DFT results

formula & theory & remark & log10 of the backward rate constant in site⁻¹ s⁻¹ at 300 °C and unit coverages \\
\hline
Mo(CO)(NO)* fragmentation step giving Mo(NO)* + CO* on an Mo(321) slab & harmonic transition-state theory on rev-vdW-DF2 & this method missed its lab check on barriers; a ligand is bound by another atom than usual; a lower path, on which other bonds change too, may exist & 8.7 \\